{"compound": "ordered MgTe0.8Se0.2", "space_group": "#156", "system": "Si substituting for Se", "method": "r2SCAN+rVV10, against HSE06's band edges", "donor level below the CBM [eV]": 2.01, "acceptor ionization energy [eV]": 1.34, "distance of the deepest charge transition level from the closer band edge [eV]": 1.34}
{"compound": "moganite-type aluminum phosphate", "space_group": "#13", "system": "H interstitial defect", "method": "r2SCAN, against HSE06's band edges", "donor level below the CBM [eV]": 2.91, "distance of the deepest charge transition level from the closer band edge [eV]": 2.91, "acceptor ionization energy [eV]": 4.80, "formation energy of interstitial H⁺ with the Fermi level at the valence band maximum (H2 gas reference) [eV]": -2.04}
{"compound": "c-Zr3N4", "space_group": "I-43d", "system": "interstitial Ni", "method": "r2SCAN, against HSE06's band edges", "donor level below the CBM [eV]": 1.07, "distance of the deepest charge transition level from the closer band edge [eV]": 0.50}
{"compound": "arsenic trioxide", "space_group": "#4", "system": "Mg interstitial defect", "method": "r2SCAN+rVV10, against HSE06's band edges", "donor level below the CBM [eV]": 2.11, "distance of the deepest charge transition level from the closer band edge [eV]": 2.11}
{"compound": "molybdenum disulfide", "space_group": "#194", "system": "Re substituting for Mo", "method": "r2SCAN+rVV10, against HSE06's band edges", "remark": "relaxed again to a volume 9% larger than its try's", "donor level below the CBM [eV]": 0.40, "acceptor ionization energy [eV]": 1.45, "distance of the deepest charge transition level from the closer band edge [eV]": 0.40}
{"compound": "MgP2", "space_group": "#33", "system": "Al substituting for P", "method": "r2SCAN, against HSE06's band edges", "donor level below the CBM [eV]": 1.49, "acceptor ionization energy [eV]": 1.53, "distance of the deepest charge transition level from the closer band edge [eV]": 0.56, "defect luminescence band maximum [eV]": 1.16, "defect capture barrier Eb (classical) [eV]": 1.05}
{"compound": "Sc2In4O9", "space_group": "#165", "system": "Cu interstitial defect", "method": "a hydrogen-like model (on r2SCAN's band mass)", "remark": "a hydrogen-like estimate", "donor level below the CBM [eV]": 0.02}
{"compound": "alacranite (As8S9)", "space_group": "P2/c", "system": "Si on As's site", "method": "r2SCAN+rVV10, against HSE06's band edges", "donor level below the CBM [eV]": 1.85, "acceptor ionization energy [eV]": 1.41, "distance of the deepest charge transition level from the closer band edge [eV]": 0.98}
{"compound": "chalcopyrite cadmium germanium arsenide", "space_group": "#122", "system": "N interstitial defect", "method": "r2SCAN, against HSE06's band edges", "donor level below the CBM [eV]": 0.38, "distance of the deepest charge transition level from the closer band edge [eV]": 0.06}
{"compound": "wolframite-type MgMoO4", "space_group": "P2/c", "system": "interstitial K", "method": "r2SCAN, against HSE06's band edges", "donor level below the CBM [eV]": 0.91, "distance of the deepest charge transition level from the closer band edge [eV]": 0.91}
{"compound": "ordered CdSe0.8S0.2", "space_group": "#156", "system": "Bi substituting for S", "method": "r2SCAN+rVV10, against HSE06's band edges", "donor level below the CBM [eV]": 1.06, "acceptor ionization energy [eV]": 1.03, "distance of the deepest charge transition level from the closer band edge [eV]": 0.54, "defect luminescence band maximum [eV]": 0.71, "defect capture barrier Eb (classical) [eV]": 0.40}
{"compound": "MgBeSn2As4", "space_group": "I-4", "system": "interstitial P", "method": "r2SCAN+rVV10, against HSE06's band edges", "donor level below the CBM [eV]": 0.59, "acceptor ionization energy [eV]": 0.70, "distance of the deepest charge transition level from the closer band edge [eV]": 0.59}
{"compound": "silicon triboride", "space_group": "#74", "system": "Fe interstitial defect", "method": "r2SCAN, against HSE06's band edges", "donor level below the CBM [eV]": 0.45, "distance of the deepest charge transition level from the closer band edge [eV]": 0.63}
{"compound": "MgCd2Te3", "space_group": "#9", "system": "Cd self-interstitial", "method": "r2SCAN+rVV10, against HSE06's band edges", "donor level below the CBM [eV]": 0.65, "distance of the deepest charge transition level from the closer band edge [eV]": 0.76}
{"compound": "BaGa2Sb2", "space_group": "#62", "system": "Co interstitial defect", "method": "r2SCAN+rVV10, against HSE06's band edges", "donor level below the CBM [eV]": 0.13, "distance of the deepest charge transition level from the closer band edge [eV]": 0.13}
{"compound": "zircon scandium vanadate", "system": "Fe substituting for vanadium", "method": "r2SCAN, against HSE06's band edges", "donor level below the CBM [eV]": 2.53, "acceptor ionization energy [eV]": 2.26, "distance of the deepest charge transition level from the closer band edge [eV]": 1.90, "defect luminescence band maximum [eV]": 1.34, "defect capture barrier Eb (classical) [eV]": 0.48}
{"compound": "Cu2In2TeS3", "space_group": "C2", "system": "interstitial Mg", "method": "r2SCAN, against HSE06's band edges", "donor level below the CBM [eV]": 0.15, "distance of the deepest charge transition level from the closer band edge [eV]": 0.15}
{"compound": "MgSnAsP", "space_group": "#24", "system": "Mn substituting for Sn", "method": "r2SCAN+rVV10, against HSE06's band edges", "donor level below the CBM [eV]": 1.41, "acceptor ionization energy [eV]": 0.67, "distance of the deepest charge transition level from the closer band edge [eV]": 0.67}
{"compound": "MgHgTe2", "space_group": "R3m", "system": "As on Te's site", "method": "r2SCAN+rVV10, against HSE06's band edges", "donor level below the CBM [eV]": 0.98, "acceptor ionization energy [eV]": 0.05, "distance of the deepest charge transition level from the closer band edge [eV]": 0.05}
{"compound": "magnesium zirconate", "space_group": "#161", "system": "N interstitial defect", "method": "r2SCAN, against HSE06's band edges", "donor level below the CBM [eV]": 4.03, "acceptor ionization energy [eV]": 3.32, "distance of the deepest charge transition level from the closer band edge [eV]": 3.14}
{"compound": "Ca6Si2O", "space_group": "#14", "system": "Cu interstitial defect", "method": "r2SCAN, against HSE06's band edges", "donor level below the CBM [eV]": 0.14, "acceptor ionization energy [eV]": 0.75, "distance of the deepest charge transition level from the closer band edge [eV]": 0.14}
{"compound": "ilmenite-type ZnGeO3", "space_group": "R-3", "system": "interstitial Cl", "method": "r2SCAN, against HSE06's band edges", "donor level below the CBM [eV]": 1.08, "acceptor ionization energy [eV]": 3.34, "distance of the deepest charge transition level from the closer band edge [eV]": 1.08}
{"compound": "SbS2", "space_group": "#12", "system": "Zr substituting for Sb", "method": "r2SCAN+rVV10, against HSE06's band edges", "donor level below the CBM [eV]": 0.92, "acceptor ionization energy [eV]": 0.80, "distance of the deepest charge transition level from the closer band edge [eV]": 0.80}
{"compound": "BeSiAsP", "space_group": "#9", "system": "Pd substituting for Si", "method": "r2SCAN, against HSE06's band edges", "donor level below the CBM [eV]": 1.27}
{"compound": "ordered Mg0.5Cd0.5SiP2", "space_group": "#82", "system": "Ni interstitial defect", "method": "r2SCAN, against HSE06's band edges", "donor level below the CBM [eV]": 1.52, "distance of the deepest charge transition level from the closer band edge [eV]": 0.59}
{"compound": "CaSn(BO3)2", "space_group": "R-3", "system": "Mn on Ca's site", "method": "r2SCAN, against HSE06's band edges", "donor level below the CBM [eV]": 4.24, "acceptor ionization energy [eV]": 5.35, "distance of the deepest charge transition level from the closer band edge [eV]": 1.65}
{"compound": "MgC20N2F28", "space_group": "P-1", "system": "Ge on N's site", "method": "r2SCAN+rVV10, against HSE06's band edges", "donor level below the CBM [eV]": 3.64, "acceptor ionization energy [eV]": 3.58, "distance of the deepest charge transition level from the closer band edge [eV]": 1.48, "defect luminescence band maximum [eV]": 2.93, "defect capture barrier Eb (classical) [eV]": 3.31}
{"compound": "TeSeO4", "space_group": "#46", "system": "Bi substituting for Se", "method": "r2SCAN, against HSE06's band edges", "donor level below the CBM [eV]": 3.05, "distance of the deepest charge transition level from the closer band edge [eV]": 1.15}
{"compound": "Gd2S3-type yttrium oxide", "system": "C interstitial defect", "method": "r2SCAN, against HSE06's band edges", "donor level below the CBM [eV]": 0.81, "distance of the deepest charge transition level from the closer band edge [eV]": 1.49}
{"compound": "CdSb2", "space_group": "#98", "system": "Ni interstitial defect", "method": "r2SCAN+rVV10, against HSE06's band edges", "donor level below the CBM [eV]": 0.25, "distance of the deepest charge transition level from the closer band edge [eV]": 0.16}
{"compound": "Ba2Y2O5", "space_group": "#12", "system": "N substituting for O", "method": "r2SCAN, against HSE06's band edges", "donor level below the CBM [eV]": 3.09, "depth of the deepest N level [eV]": 1.83, "acceptor ionization energy [eV]": 2.52}
{"compound": "ordered Ga0.25Al0.75N", "space_group": "#6", "system": "C substituting for N", "method": "r2SCAN, against HSE06's band edges", "donor level below the CBM [eV]": 4.14, "depth of the deepest C level [eV]": 1.66, "acceptor ionization energy [eV]": 1.66}